{"formula": "exit-channel complex of the gas-phase PtH(CH3)(CO)2 + BH3 → PtH2(CO)2 + BH2CH3 ligand exchange", "case": "multiplicity = 1", "xc": "ωB97M-V//ωB97X-D3(BJ)", "remark": "not checked against measurements", "enthalpy change from the free reactants at 298 K [kJ/mol]": -102.1}
{"formula": "reactant complex of the gas-phase ligand exchange MoO2(acac)2 + BH3 → MoH(O)2(acac) + BH2OC(CH3)(CHC(CH3)(O))", "case": "singlet; acac: acetylacetonate", "xc": "r2SCAN-D4//ωB97X-D3(BJ)", "remark": "not checked against measurements", "enthalpy change from the free reactants at 298 K [kJ/mol]": -98.0}
{"formula": "product complex of the gas-phase protolysis Ir(cod)Cp + N2H4 → Ir(NH2NH)(cod) + CpH", "case": "singlet; cod: 1,5-cyclooctadiene", "xc": "ωB97M-V//ωB97X-D3(BJ)", "remark": "not checked against measurements", "enthalpy change from the free reactants at 298 K [kJ/mol]": 81.7}
{"formula": "exit-channel complex of the gas-phase ReF6 + AlH(CH3)2 → ReHF5 + Al(CH3)2F ligand exchange", "case": "in the doublet electronic state", "xc": "PBE0-D3(BJ)//ωB97X-D3(BJ)", "remark": "not checked against measurements; strong spin-orbit coupling is left out", "enthalpy change from the free reactants at 298 K [kJ/mol]": -218.3}